Simulation summary

At the PBEsol level, BaZnCu in P-6m2 (in the BaAuCu lattice) (remark: doubtful) shows a c-axis Drude plasma frequency of 4.251 eV. According to r2SCAN, Rb2LiTlCl6 in Fm-3m has a static dielectric constant of 14.4. In the lab, SrZrO3 (Pnma) shows a formation enthalpy of -1767.3 kJ/mol (298 K). According to optB86b-vdW, SrZrO3 in P63/mmc (remark: doubtful: it includes the strain energy of another functional's geometry) has a formation enthalpy of -3.45 eV per atom. According to HSE06, YRh2NiB in P4/mmm has a stiffness matrix element C33 of 314.5 GPa, a stiffness matrix element C44 of 66.51 GPa, a ν_VRH of 0.300, a polycrystalline longitudinal elastic wave velocity vl of 5.874 km s⁻¹, a transverse sound velocity vt of the polycrystalline aggregate of 3.141 km s⁻¹ and a Debye temperature (elastic) of 436.0 K. At the HSE06 level, Sr3Al2P4 in C2/c shows a calculated band-gap energy of 1.98 eV. At the r2SCAN level, RuWO5 in Amm2 shows a unit-cell edge length a of 3.728 Å, a lattice parameter b of 3.913 Å, a lattice constant c of 12.32 Å, a mass per unit volume of 6.740 g/cc and an avg. NN distance rNN of 1.876 Å. At the PBEsol level, Na2GaAlO4 in I-4 shows a CBM effective mass of 0.38 m_e. At the PET-OMat-S (machine-learned potential) level, Ta5Ru in C2/m (+3% uniaxial strain parallel to [010]) shows an atomic volume of 17.6 Å³ per atom. According to PBEsol, Al4PSb3 in I-42m (in the Al4AsSb3 lattice) (remark: without LO-TO splitting) has a highest-frequency Γ mode without LO–TO splitting of 371 cm-1. According to SevenNet-0 (machine-learned potential), MgSc2HfO6 in R3 has an atomic volume of 11.8 Å³ per atom. In experiments on CdSe (phase not stated), the band gap is 1.74 eV (bulk, direct). According to SCAN, CdSe in Fm-3m has a calculated band-gap energy of 0.00 eV. According to MACE-MPA-0 (machine-learned potential), AgAlSe2O8 in C2/m has a wavenumber of the lowest-lying optical phonon at the Brillouin zone centre (negative if imaginary) of 30.21 cm-1.